Simulation summary

ZrSi2 (space group Cmcm), gold diffusion via vacancies, substitutional on the Zr site, bound to V_Zr, lattice parameters c < a < b, chemical-potential bounds set by elemental phases or spontaneous vacancies, no competing compounds by PBEsol on r2SCAN geometries (remark: the same calculation in r2SCAN missed its lab check; diffusion in real samples may be far faster) → activation energy of diffusion with equilibrium vacancies (Zr-rich) 7.17 eV, activation energy of diffusion with equilibrium vacancies (Si-rich) 4.89 eV
one Pt atom on free-standing single-layer trigonal-prismatic (1H) MoS2 with one top-face S vacancy, at 4% biaxial tensile strain by RPBE on r2SCAN+rVV10 geometries (remark: not checked against measurements) → barrier to pass through the sheet from where it lands (from above) 3.69 eV, barrier to pass through the sheet from where it lands (from below) 1.13 eV
an extra Br atom in amorphous Ta36Si14N50, in one cell, at the most stable site, with nearby atoms Ta 2.74, N 2.83, Si 2.86, Ta 2.88, N 2.94, Ta 2.95, N 3.00, Ta 3.06, Ta 3.14, Ta 3.46 Å away by r²SCAN (remark: a most stable site has a host atom moved to another place, and a lower one may have been missed; a learned potential made the glass) → vibrational frequency of Br in the fixed host (lowest of three modes) 119 cm⁻¹, vibrational frequency of Br in the fixed host (middle of three modes) 137 cm⁻¹, vibrational frequency of Br in the fixed host (highest of three modes) 171 cm⁻¹
SiBr3Cl adsorbate on a Sc/Si-terminated ScSi(010) slab (bulk axes c < a < b) by r2SCAN+rVV10//rev-vdW-DF2 (remark: the same calculation in rev-vdW-DF2 missed its lab check) → adsorption energy (negative if bound) -3.12 eV, formation energy (against HCl(g), SiH4(g), HBr(g) and H2(g)) -6.30 eV
a-In-Ga-O (cation ratio In:Ga = 1:5), O atom (neighbours Ga at 1.82 Å (which has 4 O), Ga at 1.97 Å (4 O), In at 2.10 Å (5 O); 2.28 Å from the defect) at an O vacancy (charge +2; the missing O was bonded to 1 In and 2 Ga; nearest metals Ga at 2.2 Å, In at 2.3 Å, Ga at 2.7 Å, Ga at 2.9 Å and Ga at 3.3 Å) by r²SCAN (remark: not checked against measurements; a learned potential made the glass; without the cell's charged background, about 0.2 eV higher per unit of positive charge; with the core hole its sign may differ) → initial-state O 1s binding-energy shift (relative to its element's mean in the defect-free film) 0.83 eV, initial-state O 1s binding-energy shift (relative to the same atom without the defect) 1.11 eV
aqueous wet-etch step in which water, with help from NH3, breaks the Si-C bond of the low-k OSG model Si(OH)2F-CH3, microsolvated by 3 extra waters, 1 mol/L etchant, associative route by ωB97M-V/SMD//B3LYP-D4 (remark: this method missed its lab check) → electronic energy of the reactant complex relative to the separated reactants -47.7 kJ/mol, electronic energy of the first transition state relative to the separated reactants (Si-O forms and H transfer) -4.4 kJ/mol, electronic energy of the intermediate relative to the separated reactants (adduct) -41.8 kJ/mol, electronic energy of the second transition state relative to the separated reactants (Si-C breaks and H transfer) 95.7 kJ/mol, electronic energy of the product complex relative to the separated reactants -132.6 kJ/mol
GaN, lithium–iron defect pair (LiGa–FeGa), q = +1, S = 3, approx. Cs point group by HSE06 (remark: may be spin-contaminated) → net spin on all the Fe atoms 3.78 electrons, net spin on all the Ga atoms 0.09 electrons, net spin on all the Li atoms 0.07 electrons, net spin on all the N atoms 2.07 electrons
bare Si(100), with buckled dimers (p(2×2)), C atom (in C5H5; bonded to H and 2 C; C-C 1.36 to 1.47 Å; one of 2 alike) of the adsorbed product of the step MgCp2 → Mg(C5H5)* + C5H5*, coverage 0.85 per nm² by r2SCAN ΔSCF on r2SCAN+rVV10 geometries (remark: not checked against measurements; the product may have lower forms; less sure, as electrons probably drifted into a level that the hole pulls down) → core-level C 1s binding-energy shift (relative to C bonded to H, 2 C and Mg in gaseous MgCp2) -0.35 eV, final-state (screening) part of the C 1s shift (relative to C bonded to H, 2 C and Mg in gaseous MgCp2) -2.05 eV